Simulation summary

## intermetallic Cr9Ir (#12)
DFT (PBEsol) results
remark: doubtful
average distance from the Cr site to its first coordination shell: 2.594 angstrom